DFT results

crystal  symmetry  system  method  result
monoclinic Cs3CuTiS4 (cesium copper titanium sulfide)  P2/c, #13  temperature: 300  DFT (r2SCAN)  highest principal lattice thermal conductivity (LTC) at 300 K from an r2SCAN phonon BTE calculation 0.68 W m-1 K-1; minimum over directions of the lattice thermal conductivity κl at 300 K from r2SCAN Boltzmann transport 0.25 W m-1 K-1; ratio of largest to smallest principal lattice thermal conductivity at 300 K from the phonon Boltzmann equation at the r²SCAN level 2.69; Tr(κL)/3 of the isotopically pure material at 300 K (BTE, r2SCAN functional) 0.44 W m-1 K-1; average frequency-normalised phonon broadening at 300 K at the r2SCAN level 4.9 %; relative coherence contribution to the lattice thermal conductivity at 300 K (r2SCAN) 25 %
CoPS  Pmn21  temperature: 300  DFT (r2SCAN)  highest principal lattice thermal conductivity (LTC) at 300 K from an r2SCAN phonon BTE calculation 80.05 W m-1 K-1; minimum over directions of the lattice thermal conductivity κl at 300 K from r2SCAN Boltzmann transport 56.02 W m-1 K-1; ratio of largest to smallest principal lattice thermal conductivity at 300 K from the phonon Boltzmann equation at the r²SCAN level 1.43; Tr(κL)/3 of the isotopically pure material at 300 K (BTE, r2SCAN functional) 66.44 W m-1 K-1; phonon MFP at 50% of cumulative κL at 300 K from the Boltzmann transport equation with r2SCAN 75.6 nm
BaPbW2O8  I-4  temperature: 300  DFT (r2SCAN)  highest principal lattice thermal conductivity (LTC) at 300 K from an r2SCAN phonon BTE calculation 0.78 W m-1 K-1; Tr(κL)/3 of the isotopically pure material at 300 K (BTE, r2SCAN functional) 0.77 W m-1 K-1; 4ph scattering rate Γ_4ph normalised by the total rate for heat-carrying modes at 300 K (BTE with r2SCAN force constants) 25 %; phonon MFP at 50% of cumulative κL at 300 K from the Boltzmann transport equation with r2SCAN 1.4 nm
orthorhombic Dy3GaS6 (dysprosium gallium sulfide)  Cmc21, #36  -  DFT (r2SCAN)  highest principal lattice thermal conductivity (LTC) at 300 K from an r2SCAN phonon BTE calculation 3.82 W m-1 K-1; phonon MFP at 50% of cumulative κL at 300 K from the Boltzmann transport equation with r2SCAN 68.8 nm; Tr(κL)/3 of the isotopically pure material at 300 K (BTE, r2SCAN functional) 3.34 W m-1 K-1; 4ph scattering rate Γ_4ph normalised by the total rate for heat-carrying modes at 300 K (BTE with r2SCAN force constants) 5 %